When an orthorhombic Cu2SnTe3(121)/orthorhombic magnesium orthosilicate (100) Schottky contact is calculated with r2SCAN+rVV10 with HSE06 band edges (remark: this method failed a lab check: a barrier's change between two metals on one substrate), the n-type SBH is 3.13 eV and the p-type SBH is 3.65 eV. We ran r2SCAN+rVV10 with HSE06 band edges on aluminum(111) on top of calcium oxide (001) (rock salt structure) and found that its n-type SBH is 1.30 eV. We ran r2SCAN+rVV10 with HSE06 band edges on cobalt(0001) on top of lithium tantalate (10−10) (lithium niobate structure) and found that its n-type SBH is 1.38 eV. When a cubic molybdenum(110)/cubic cesium bromide (110) Schottky contact is calculated with r2SCAN+rVV10 with HSE06 band edges (remark: this method failed a lab check: a barrier's change between two metals on one substrate), the n-type SBH is 1.83 eV and the p-type SBH is 3.73 eV. When a monoclinic titanium monoxide (001)/orthorhombic zinc germanium nitride (010) Schottky contact is calculated with r2SCAN+rVV10 with HSE06 band edges (remark: this method failed a lab check: a barrier's change between two metals on one substrate), the n-type SBH is 0.73 eV and the p-type SBH is 2.54 eV. When Zr5Pb3 on Ge(001) is calculated with r2SCAN with HSE06 band edges (remark: this method failed its lab check), the n-type SBH is 0.43 eV and the p-type SBH is 0.22 eV. When a hexagonal Zr3Al3C5(0001)/tetragonal scandium phosphate (100) Schottky contact is calculated with r2SCAN+rVV10 with HSE06 band edges (remark: this method failed a lab check: a barrier's change between two metals on one substrate), the n-type SBH is 1.55 eV and the p-type SBH is 5.16 eV. When a cubic FeCo(110)/orthorhombic barium hydride (100) Schottky contact is calculated with r2SCAN+rVV10 with HSE06 band edges (remark: this method failed a lab check: a barrier's change between two metals on one substrate), the n-type SBH is 1.21 eV and the p-type SBH is 2.67 eV. We ran r2SCAN+rVV10 with HSE06 band edges on I-4 Zr3Te(110) on Fm-3m SrF2(110) (remark: this method failed a lab check: a barrier's change between two metals on one substrate) and found that its n-type SBH is 1.95 eV and its p-type SBH is 7.12 eV. We ran r2SCAN meta-GGA on Sc replacing Ti at the interface between C49-TiSi2(021) and Si(110) (areal density 1.19 × 10¹⁴ cm⁻²) (remark: an idealized interface; this method failed its lab check) and found that its electron injection barrier at the contact is 0.41 eV and its valence-band Schottky barrier is 0.37 eV. When the a-B0.9Dy0.1O1.5/4H-SiC insulator-semiconductor interface is calculated with r2SCAN with hybrid band edges (remark: a learned potential made the glass; this method failed a lab check: barrier for electrons; 4f levels left out), the conduction band offset (CBO, barrier for electrons) is 3.117 eV. We ran r2SCAN with HSE06 band edges on a tantalum disilicide/SiGe(110) stack and found that its n-type SBH is 0.73 eV and its p-type SBH is 0.30 eV. When an AuCu/4H-SiC(0001) stack is calculated with r2SCAN with HSE06 band edges (remark: this method failed its lab check), the n-type SBH is 1.67 eV and the p-type SBH is 1.46 eV. We ran r2SCAN+rVV10 with HSE06 band edges on an orthorhombic Pd3B(010)/titanium dioxide (110) [P42/mnm] Schottky contact (remark: this method failed a lab check: a barrier's change between two metals on one substrate) and found that its n-type SBH is 0.50 eV and its p-type SBH is 2.87 eV. We ran r2SCAN with HSE06 band edges on an YGa2/gallium nitride (0001) stack (remark: this method failed its lab check) and found that its n-type SBH is 1.08 eV and its p-type SBH is 2.07 eV. We ran r2SCAN with HSE06 band edges on NbRh3 on AlGaN2(10-10) (remark: this method failed its lab check) and found that its n-type SBH is 1.86 eV and its p-type SBH is 2.32 eV.